First-principles data

r²SCAN+rVV10 run on organosilicate glass (SiCOH) with one methyl group to three Si (modelled as Si30C10O55H30), reaction Si-O + HBr → Si-Br + H-O of one molecule with one Si-O bond, at one 1.63 Å bond picked for a low product, with the attacked Si bonded to 3 O and 1 C, and the leaving O to 2 Si at an angle of 151° to the bond, with the molecule beside it, before it reacts (remark: the glass is a bond-switching model) finished: QTAIM charge of the attacked Si center = 3.14 e, Bader effective charge of the departing O atom = -1.64 e, net atomic charge of the molecule's Br from Bader analysis = -0.20 e, partial charge (Bader) on the transferred H = 0.21 e
binary-encounter-Bethe (BEB) theory on Hartree-Fock orbitals with an ωB97M-V threshold run on gaseous SeMe(vinyl), name: methyl(vinyl)selenium (remark: this method missed its lab check) finished: peak value of the total electron ionisation cross-section Q_ion = 12.0 Å²
r²SCAN ΔSCF on HSE06 geometries run on GeO2/Ge(001), O atom (bonded to 2 Ge at 1.75 to 1.78 Å with an angle of 135°; 3.6 Å from the defect's centre; 0.8 Å into the amorphous GeO2 from the interface) at a Ge dangling bond (backed by three Ge) (charge -1; 1.3 Å into the Ge from the interface) in a stack (remark: atoms' shifts narrowly missed their lab check; one small model of the interface) finished: oxygen 1s binding energy minus its average over the interior of the amorphous GeO2 lacking the defect = -1.54 eV
BEEF-vdW on rev-vdW-DF2 geometries run on bare NiAl(110) surface, ordered monolayer of the phosphonic acid C6H2F5O3P (R-PO(OH)2 → RPO3H* + ½ H2, R = pentafluorophenyl), packing density 4.33 molecules/nm², 2 per supercell (remark: this kind of calculation missed its lab check; such changes were mostly too negative) finished: work function change upon coating = -0.33 eV
PBEsol on HSE06 geometries run on HfO2 [Pca21], N on O's site next to N on O's site, charge +3, spin 1/2, on the O site with 3 Hf at a mean 2.10 Å and the O site with 4 Hf at a mean 2.18 Å, about C1 symmetry, nucleus: O with 3 Hf at 2.04 to 2.16 Å, 2.62 Å from the atom with the most spin (remark: the electron may be partly the host's own) finished: isotropic ¹⁷O hyperfine constant A_iso = -9.06 MHz, anisotropic part b of the ¹⁷O hyperfine interaction (A∥ = a_iso + 2b) = -4.59 MHz, ¹⁷O NQCC = 0.76 MHz, Voronoi spin population of the atom = 0.030 electrons
RPBE//r²SCAN+rVV10 run on initially bare Rh(111), after adsorbing 1.3 S per nm², reaction S(g) → S(surface), 0.75 nm² cell (remark: r2SCAN+rVV10 missed its lab check; r2SCAN+rVV10's magnetism here may be an artefact) finished: average reaction energy from zero to this coverage = -4.95 eV
r²SCAN+rVV10 on rev-vdW-DF2 geometries run on bare GaN(10-10) surface, ordered monolayer of the phosphonic acid C6H7O3P (R-PO(OH)2 → RPO3H* + H*, R = phenyl, H* on a surface anion), packing density 3.04 molecules/nm², 1 per supercell (remark: not checked against measurements; protons moved, so the layer isn't quite the equation's product) finished: reaction energy per molecule relative to the uncoated surface and gas-phase molecules (negative = favorable) = -5.84 eV
RPBE//rev-vdW-DF2 run on AlCpCl adsorbed on Al-terminated D023-ZrAl3(110) (remark: the same calculation in rev-vdW-DF2 missed its lab check) finished: ΔE_f [Al(s), CH4(g), HCl(g), H2(g) reference] = 4.74 eV
DFT-r2SCAN run on monoclinic ZrO2, hydrogen–chlorine complex (H_i–Cl_O), charge -1, at a 3-fold site of O, C1 symmetry, local vibrational mode: the 3rd highest of 3 finished: harmonic frequency = 907 cm⁻¹, ω_harm (72-site cell, 1 k-point) = 905 cm⁻¹, ¹⁸O-labelled mode wavenumber in the harmonic approximation (label replacing one ¹⁶O at 2.31 Å from the H of the defect) = 905 cm⁻¹
LAK ΔSCF on r²SCAN geometries run on amorphous ternary oxide containing indium and zinc in a mole ratio of 1 to 2, In atom (with a share of the trapped electrons; neighbours O at 2.16, 2.17, 2.22 and 2.34 Å; nearest metal Zn at 2.80 Å; 1.85 Å from the defect) at an O vacancy holding one H (charge -1; as H on metal; the missing O was bonded to 2 In and 2 Zn; nearest metals In at 1.9 Å, Zn at 2.1 Å, Zn at 2.1 Å, In at 2.2 Å and Zn at 3.5 Å) (remark: not checked against measurements; a learned potential made the glass; it may ionize in a larger cell; metals trap two of the electrons, and in HSE06 such forms are almost never as stable as charge +1; without the cell's charged background, about 0.2 eV higher per unit of positive charge) finished: In 3d chemical shift in binding energy, referenced to the average of all In sites in the defect-free film = -0.73 eV
DFT-r2SCAN run on Mo [Im-3m], F-H pair (F off-centre on a vacant Mo site and interstitial H), 108-site supercell, 2.13 Å apart, sharing no host neighbours, F beside 5 Mo, H beside 3 Mo finished: V_rel(pair) − ΣV_rel(isolated defects) = -1.2 Å³, largest shift in position of any host atom = 0.09 Å, net Bader charge of fluorine = -0.79 e, closest F-Mo contact = 2.16 Å, displacement of F from the ideal lattice site = 1.09 Å, net Bader charge of hydrogen = -0.40 e
RPBE//rev-vdW-DF2 run on Co(CH2CHCH2)(CO)3* + H* → Co(CO)3* + CH3CHCH2* on Co/Si-terminated CoSi(100) with 15.4 H/nm² precoverage, A = 1.56 nm² (remark: an adsorbed state may be short-lived; the barrier may be too low, as DFT didn't follow the whole path; only an estimate, as no saddle converged; further bonds break past the saddle) finished: E_a relative to separately adsorbed reactants = 0.70 eV